In2B25P27 (I-4m2), middle pair; HSE06 hybrid DFT; shortest In–In distance 4.627 Å
InNi₃RuSi₇ (P1), two solute atoms near each other; DFT (PBEsol); shortest In–In distance 2.781 Å
Sn3InGe11C3 (P1), middle pair; r2SCAN meta-GGA; shortest In–In distance 3.374 Å